Simulation summary

RPBE predicts that a periodically ordered alloy containing 1 Mg_Mo per 16 Mo lattice sites in Mo (Im-3m, #229) (neutral Mo15Mg cell of symmetry Pm-3m, in tension along [100], other stresses relaxed) has a true tensile stress at 1% strain of 3.07 GPa, a true tensile stress at 2.5% strain of 7.30 GPa, a true tensile stress at 5% strain of 13.4 GPa, a true tensile stress at 7.5% strain of 18.1 GPa, a true tensile stress at 10% strain of 21.6 GPa and a true tensile stress at 12.5% strain of 23.1 GPa.
r2SCAN+rVV10 gives the reaction Si-Si + NH3 → Si-NH2 + H-Si of one molecule with one Si-Si bond in Si-rich hydrogenated amorphous silicon nitride (a-SiN:H, 13 at.% H, Si<sub>52</sub>N<sub>56</sub>H<sub>16</sub> supercell) (at one 2.6 Å bond picked for a low transition state, with the attacked Si bonded to 2 N and 2 Si, and the leaving Si to 1 N and 3 Si at angles of 109°, 112° and 126° to the bond, in the product) (remark: the glass is a bond-switching model) an atoms-in-molecules (AIM) charge on the Si undergoing attack of 2.42 e, a Bader charge on the leaving Si atom of 1.50 e, a Bader charge on the N atom of the molecule of -1.58 e and a net Bader charge on the transferring H of -0.68 e.
PBEsol ΔSCF on r2SCAN+rVV10 geometries gives an N atom (in C2H10N3Si; bonded to 2 C and Si) of the adsorbed product of the step N-SiH(NMe2)2* + N2H4 → N-SiH(NMe2)(NHNH2)* + HNMe2 (earlier: SiH(NMe2)3 binds at N-H and loses NMe2 as HNMe2) on β-Si<sub>3</sub>N<sub>4</sub>(0001) slab terminated by 6.0 NH<sub>2</sub> and 6.0 NH per square nanometer of surface (coverage 0.67 per nm²) (remark: its lab check passed, but had no case like this; the product may have lower forms) a N 1s binding energy (referenced to the vacuum level of the adsorbate-free surface, calibrated to one measured line) of 402.89 eV and a N 1s CLS relative to the substrate component of 2.34 eV.
rev-vdW-DF2 predicts that the band of the O-H stretch of weakly hydrogen-bonded OH bonded to Si (the lower in wavenumber of 2 such; one mode per cell) at the reacting site before the step O-H* + InMe3 → O-InMe2* + CH4 on Q³ α-cristobalite SiO<sub>2</sub>(101) surface (4.9 SiOH nm⁻²) (1.6 nm² cell) has a mean length of the bonds involved in the stretch of 0.981 Å.
DFT-r2SCAN gives an O atom (bonded to 1 Ga and 3 Zn; 2.64 Å from the defect) at interstitial H (charge +1; as a hydroxyl; nearest metals Ga at 2.2 Å, Ga at 2.4 Å, Zn at 2.5 Å, Zn at 2.7 Å and Zn at 2.9 Å) in Ga-Zn-O in the amorphous phase (Ga:Zn at. ratio 1:2) (remark: not checked against measurements; a learned potential made the glass; without the cell's charged background, about 0.2 eV higher per unit of positive charge; with the core hole its sign may differ) an initial-state O 1s core-level shift (CLS) from the mean O binding energy in the defect-free film of -0.10 eV and an O 1s binding energy shift in the initial-state approximation, relative to the same atom without the defect of 0.12 eV.
RPBE//r2SCAN+rVV10 gives the reaction CH3* + H* → CH4(g) (recombinative desorption) at two top atoms that face each other across a trough (Ge-CH3 and Ge-H) on otherwise H-covered Ge(110) (1.36 nm² cell) (remark: r2SCAN+rVV10 missed its lab check on barriers; a state with two lone dangling bonds may have a lower, spin-polarized form) a ΔE‡ (from the start of the path) of 2.04 eV and an activation energy of the reverse reaction starting from the adsorbed products of 1.32 eV.
DFT-HSE06 gives Pt on Al's site in alpha-Al2O3 (R-3c) (net spin 2 μB at charge -1 and 1 μB at charge -2) (remark: one charge is never the lowest (negative U)) a mass-weighted structural difference ΔQ = (Σ m<sub>i</sub> ΔR_i²)^½ between charge states -1 and -2 of 8.57 amu^½ Å and a largest shift in atomic position between the relaxed -1 and -2 charge states of 0.58 Å.
RPBE//r2SCAN+rVV10 gives the reaction 1/2 F2(g) → F(surface) on Si<sub>0.5</sub>Ge<sub>0.5</sub>(100) p(2×2) buckled-dimer surface with 13.1 F atoms nm⁻² adsorbed on the initially clean surface (1.23 nm² cell) (remark: r2SCAN+rVV10 missed its lab check on metals; a rebuilt layer, which a real surface needn't reach; one random arrangement of the alloy) a mean reaction energy between 9.8 nm⁻² and this coverage of -3.97 eV.
rev-vdW-DF2 predicts that the reaction Cu(CH3)* → Cu* + CH3* on Al/Cu-terminated θ-CuAl2(101) (remark: this method missed its lab check) has an E<sub>a</sub> from the adsorbed reactant of 0.03 eV.
rev-vdW-DF2 gives atomic I adsorbed on Ru(0001) precovered with 2.9 PF3 per nm² (1.02 nm² cell) a net adsorbate charge (Bader partitioning of the electron density) of -0.08 e, an adsorption-induced work function change of -0.27 eV and an ω<sub>max</sub> of the adsorbate (harmonic) of 135 cm⁻¹.
DD-r2SCAN gives an indium-on-phosphorus antisite in zinc-blende InP (net spin 3 μB at charge +1 and 2 μB at charge 0) (remark: such values missed their lab check) an emission bandwidth at 0 K for electron capture by a center of charge +1 of 0.16 eV and a full width at half maximum of the emission band at 0 K for hole capture at charge 0 of 0.15 eV.
r2SCAN ΔSCF on r2SCAN+rVV10 geometries gives a Si atom (in C8H23N2Si; bonded to 2 H and 2 N, and to O of the surface) of reacted SiH2(NEt2)2 (turned into C8H23N2Si (with H from the slab, on Ga and O)) on a-InGaZnO<sub>4</sub> (6.9 OH/nm²) (coverage 0.43 per nm²) (remark: not checked against measurements; one small patch, and a learned potential made the glass; the surface is metastable, as it has a lower form; other products may be lower) a shift in Si 2p3/2 binding energy from Si bonded to 2 H and 2 N in gas-phase SiH2(NEt2)2 of -0.01 eV, an initial-state part of the Si 2p3/2 shift (relative to Si bonded to 2 H and 2 N in gaseous SiH2(NEt2)2) of 1.01 eV and a final-state (screening) part of the Si 2p3/2 shift (relative to Si bonded to 2 H and 2 N in gaseous SiH2(NEt2)2) of -1.02 eV.
DFT-r2SCAN predicts that a zinc-site vacancy in cubic ZnTe (net spin 1 μB at charge -1 and 0 μB at charge -2) (remark: depends on the cell's size; this method missed its lab check) has a (−1/−2) double acceptor level above the valence band of 0.34 eV and a (−1/−2) double acceptor level below the conduction band of 1.46 eV.
DFT (LDA) gives anatase TiO2 with 2 Al for Ti and 1 O vacancy in 12 formula units (one quasi-random cell, stress-free, space group P1, the ideal anatase cell's axes a ≤ b) (remark: the same calculation in r2SCAN+rVV10 missed its lab check) a wavenumber of the soft transverse optical phonon polarised along a of 481 cm⁻¹ and a c-axis soft-mode contribution normalized to the c-axis ionic dielectric constant of 0.14.
r2SCAN ΔSCF gives arsenic at the tellurium position complexed with arsenic at the tellurium position in zinc-blende CdTe (charge +2, atom: As with 1 As at 2.45 Å, 2 Cd at 2.63 to 2.86 Å and 1 Te at 2.71 Å, part of the defect) (remark: such values missed their lab check) an As 3d XPS chemical shift vs. As on the Te site (q = -1) of 2.20 eV, an As 3d initial-state CLS vs. As_Te (q = -1) of 2.24 eV and a final-state relaxation contribution to the As 3d BE shift (reference: As on the Te sublattice at charge -1) of -0.04 eV.
rev-vdW-DF2 gives the surface step Co(CO)<sub>2</sub>(ads) → Co(CO)(ads) + CO(ads) on Al/Co-terminated CoAl(110) with a preadsorbed CO coverage of 6.6 nm⁻² (0.91 nm² cell) a Co-C bond length in the transition state (breaking bond) of 2.53 Å, a modulus of the imaginary harmonic frequency of the transition structure on a rigid slab of 94 cm⁻¹, a net Bader charge of the adsorbate at the transition state of -0.81 e and a ZPVE correction to the forward barrier height of -0.03 eV.
DFT-r2SCAN predicts that W<sub>5</sub>Si<sub>3</sub> (I4/mcm, #140) (W5Si3-type structure, in tension along [100], other stresses relaxed) has a minimum acoustic wave modulus ρv_min² (15% strain in tension) of 25.6 GPa.
PBEsol on HSE06 geometries predicts that fluorine at the carbon position complexed with vanadium at the silicon position in 4H-SiC (4H polytype, charge +3, spin 1/2, on the quasi-cubic site of C and the quasi-cubic site of Si, about C1 symmetry, nucleus: V with 4 C at 1.89 to 2.18 Å and 3 Si at 2.56 to 2.62 Å, part of the defect and with the most spin) (remark: not checked against measurements) has a ⁵¹V nuclear quadrupole coupling constant (NQCC) of -10.4 MHz.
r2SCAN+rVV10 gives one H2 molecule on free-standing graphene with a divacancy (at the transition state for passing through) (remark: the molecule can also react with the sheet) an average in-plane displacement of the opening's nearest atoms away from the guest of 0.09 Å.
r2SCAN-D4//ωB97X-D3(BJ) gives the bimolecular gas-phase abstraction step GeH3 + RhCl3 → GeH3Cl + RhCl2 (remark: the same calculation in ωB97M-V missed its lab check on activation energies; a ground state's spin is unsure) a transition-state enthalpy at 298 K relative to the separated reactants, doublet path, step 1 of 2 of -208.6 kJ/mol.
r2SCAN-D4//ωB97X-D3(BJ) predicts that the gas-phase ion-pair formation e⁻ + NbHEt4 → NbEt4⁺ (rearranged) + H⁻ + e⁻ (remark: not checked against measurements) has a 0 K thermochemical threshold energy of 7.24 eV.
HSE06 on r2SCAN geometries predicts that an O atom (bonded to 3 In and 1 Zn; 2.87 Å from the defect) at interstitial H (charge -1; as H on metal; nearest metals Zn at 1.7 Å, In at 2.1 Å, In at 2.2 Å, In at 3.0 Å and In at 3.0 Å) in In-Zn-O in the amorphous phase (In:Zn at. ratio 2:1) (remark: such values missed their lab check; a learned potential made the glass; usually not the lowest form at this charge) has a C_Q (e²qQ/h) of ¹⁷O of -1.96 MHz.
DD-PBE0 on HSE06 geometries predicts that beryllium at the boron position complexed with a boron-site vacancy in h-BN (at the measured lattice, charge -1, spin 1/2, about C1 symmetry, nucleus: N with 3 B at 1.43 to 1.44 Å, 2.39 Å from the atom with the most spin) has an isotropic ¹⁴N hfcc of 12.5 MHz, a ¹⁴N anisotropic hyperfine constant b (A∥ = a + 2b) of 2.53 MHz, an e²Qq/h (¹⁴N) of -0.28 MHz and a spin density integrated over the atom's Voronoi cell of 0.039 electrons.
B3LYP-D4/C-PCM with no outer waters predicts that [VO(C<sub>3</sub>H<sub>2</sub>O<sub>4</sub>)(H<sub>2</sub>O)<sub>3</sub>] in aqueous solution (distorted octahedral, doublet, ligand bound by 2 carboxyl O; ligand, in any protonation state: malonate) has a highest harmonic frequency of 3835 cm⁻¹.
G0W0@ωB97X-D3(BJ)//ωB97X-D3(BJ) predicts that gaseous AlCl2(OiPr) (name: dichloro(isopropoxo)aluminium) (remark: not checked against measurements) has a BE of occupied level 8 (levels counted from the highest, degeneracies grouped) of 13.7 eV, a BE of occupied level 9 (levels counted from the highest, degeneracies grouped) of 14.1 eV, a BE of occupied level 10 (levels counted from the highest, degeneracies grouped) of 14.2 eV, a BE of occupied level 11 (levels counted from the highest, degeneracies grouped) of 15.0 eV, a BE of occupied level 12 (levels counted from the highest, degeneracies grouped) of 15.3 eV and a BE of occupied level 13 (levels counted from the highest, degeneracies grouped) of 16.2 eV.
DFT-r2SCAN gives lead at the beryllium position in wurtzite BeO a minimum Pb–O interatomic distance in charge state +2 of 1.99 Å, a Δr(Pb) from the lattice site, q = +2 of 0.05 Å, a minimum Pb–O interatomic distance in charge state +1 of 2.08 Å, a Δr(Pb) from the lattice site, q = +1 of 0.02 Å, a minimum Pb–O interatomic distance in charge state 0 of 2.17 Å and a Δr(Pb) from the lattice site, q = 0 of 0.09 Å.
ωB97M-V//r2SCAN+rVV10 gives the reaction AsH2C(CH3)3(g) → AsHC(CH3)3* + H* (dissociative adsorption; AsHC(CH3)3 goes to the In atom and H to the Sb atom) at two bonded surface atoms (bare In and bare Sb) on InSb(110) surface without adsorbates (1.80 nm² cell) (remark: r2SCAN+rVV10 missed its lab check on barriers) an activation barrier relative to the adsorbed state of 1.67 eV, a relative energy of the transition state (zero = separated reactants) of 0.70 eV and an activation energy for the back reaction of 1.34 eV.
DFT-HSE06 predicts that cobalt at the arsenic position in monoclinic As<sub>2</sub>Se<sub>3</sub> (on the 4e site with 3 Se neighbours at a mean 2.42 Å) has a minimum Co–Se interatomic distance in charge state +2 of 2.38 Å, a Δr(Co) from the lattice site, q = +2 of 1.01 Å, a minimum Co–Se interatomic distance in charge state 0 of 2.37 Å, a Δr(Co) from the lattice site, q = 0 of 0.52 Å, a minimum Co–Se interatomic distance in charge state -1 of 2.40 Å and a Δr(Co) from the lattice site, q = -1 of 0.51 Å.
DFT-r2SCAN gives copper at the lanthanum position in hexagonal La<sub>2</sub>O<sub>3</sub> (charge -2) (remark: such values missed their lab check) an O 1s core-electron binding energy shift ΔCEBE referenced to defect-free bulk (initial-state model, mean of 2 atoms at a distance of 2.0 Å from the defect centre) of 0.21 eV, an O 1s binding energy shift relative to defect-free bulk in the initial-state approximation (single atom 2.8 Å from the defect centre) of -0.36 eV, an O 1s binding energy shift relative to defect-free bulk in the initial-state approximation (single atom 2.9 Å from the defect centre) of -0.52 eV, an O 1s binding energy shift relative to defect-free bulk in the initial-state approximation (single atom 3.2 Å from the defect centre) of -0.44 eV, an O 1s core-electron binding energy shift ΔCEBE referenced to defect-free bulk (initial-state model, mean of 2 atoms at a distance of 3.4 Å from the defect centre) of -0.48 eV and an O 1s binding energy shift relative to defect-free bulk in the initial-state approximation (single atom 3.9 Å from the defect centre) of -0.17 eV.
DFT-r2SCAN predicts that Zn<sub>2</sub>SnO<sub>4</sub> (P<sub>4122</sub>) with W at 3.1×10²¹ cm⁻³ on 12.5% of Zn sites (periodic array of neutral dopants, site beside 6 O, at the undoped r2SCAN lattice, site symmetry 2, no spin-orbit coupling) (remark: not checked against measurements; one dopant per cell can't show mixed charge states) has a number of conduction-band electrons per donor of 1.
rev-vdW-DF2 predicts that the TS for inward diffusion of B at Ir(100) (1.7 B atoms/nm², between its most stable site up to 2.15 Å deep and that 2.15 to 4.3 Å deep) (remark: the real surface reconstructs, unlike this one; the saddle leads to a state with a displaced host atom) has a lower of the two B vibrational frequencies perpendicular to the path (host atoms fixed) of 523 cm⁻¹ and a B vibrational frequency (higher of two transverse modes, frozen lattice) of 666 cm⁻¹.
DD-r2SCAN gives antimony at the boron position in cubic BAs (in its lowest form at each charge) (remark: not checked against measurements) a principal value of the isotropic elastic dipole tensor, P, for q = +1 and E<sub>F</sub> = E<sub>VBM</sub> (positive = expansive) of 23.2 eV.